HSE06 run on H at an interstitial site in amorphous InGaZnO4 formed by cooling at 3 K/ps (remark: a learned potential made the glass; not checked against measurements; some of its traps are shallow in r2SCAN, and may ionise in a larger cell) finished: standard deviation over sites of the energy as a hydroxyl beside two trapped electrons less that as a hydride (charge -1) = 0.35 eV
HISS run on interstitial H in amorphous Ga-Zn oxide (Ga:Zn = 1:2) (remark: a learned potential made the glass; not checked against measurements; some of its traps are shallow in r2SCAN, and may ionise in a larger cell) finished: standard deviation over sites of the energy as a hydroxyl beside two trapped electrons less that as a hydride (charge -1) = 0.33 eV